DFT results

compound & system & theory & remark & result \\
\hline
compacted SiO2 glass & reaction Si-O + H2O → Si-OH + H-O of one molecule with one Si-O bond, mean of representative bonds, n = 3 & PBE0-D3(BJ) on r2SCAN+rVV10 geometries & barely checked against measurements; the glass is a bond-switching model; probably about 0.2 eV too low, to judge by coupled cluster on molecules; at some sites the attacked bond doesn't fully break & ETS (vs. free gas + empty glass) 1.71 eV \\
Ru (0001), bare & reaction Ru(EtCp)2 → C14H17Ru* + H* (by C-H scission; Ru(EtCp)2 = bis(ethylcyclopentadienyl)ruthenium) at a full inhibitor layer of 1-hexyne (bound by BuCCH → C6H9* + ½ H2; 6.3 per nm²), less one molecule per cell,, 1.57 nm² supercell & r2SCAN+rVV10 & not checked against measurements & energy of the transition state with respect to the separated reactants 2.01 eV; activation energy from the adsorbed state 2.65 eV; increase in TS energy caused by the inhibitor, relative to the uninhibited surface, each at its best site 4.30 eV; reaction energy from the separated reactants to the adsorbed products 1.79 eV \\